Calculated properties

GGA-PBEsol run on 9R-BaRuO₃ (R3̄m), Na dopant on a Ba site (site 2 of 2), 1-in-6 replacement finished: substitution energy = 3.35 eV
r2SCAN+rVV10 run on platinum palladium silicide Pt₆Pd₄Si₅ (C2), Ni dopant on a Pt site (site 5 of 6), 1-in-12 replacement (remark: doubtful: it includes the strain energy of another functional's geometry) finished: substitution energy = 0.68 eV
TM run on InAl₃N₂P₂ (P3m1), Si dopant on an Al site (site 2 of 3), 1-in-12 replacement finished: substitution energy = 1.95 eV
r²SCAN run on Hf-Rh-Zn compound Hf₄RhZn (P4/mmm), Ti dopant on a Hf site (13-fold site), 1-in-16 replacement finished: substitution energy = 0.19 eV
GAM run on C11b MoGe₂, Sn dopant on a Ge site, 1-in-18 replacement (remark: doubtful: it includes the strain energy of another functional's geometry) finished: substitution energy = 0.99 eV
PET-OMat-S (machine-learned potential) run on Mg-Ir-Zn compound MgIrZn₂ (I4/mmm), Ru dopant on an Ir site, 1-in-9 replacement finished: substitution energy = 0.88 eV
AM05 run on CaYAuGe (F-43m), Ga substituting for Ge, 1 in 8 (remark: doubtful: it includes the strain energy of another functional's geometry) finished: substitution energy = 0.23 eV
HSE run on lead zinc sulfide PbZn₃S₄ (P4̄3m), B dopant on a Zn site, 1-in-12 replacement (remark: doubtful: it includes the strain energy of another functional's geometry) finished: substitution energy = 3.50 eV